| formula | space group | method | remark | result |
|---|---|---|---|---|
| InScDy2O | #123 | PBEsol | doubtful | density 8.328 g/cm3; unit-cell parameter a 4.738 Å; lattice parameter c 4.447 Å; ⟨d⟩ from the Dy site to its 2 NNs 2.369 Å |
| ordered Pt3Si0.5Ge0.5 | #121 | PBEsol | - | density 17.86 g/cm3; average nearest-neighbor distance 2.505 Å; unit-cell parameter a 5.464 Å; lattice parameter c 7.916 Å; ⟨d⟩ from the Si site to its 12 NNs 2.766 Å |